PBE+D3 run on (010)-oriented orthorhombic SnSiO4 surface in No. 65, d_slab = 6.4 Å finished: electron affinity χ = 6.2 eV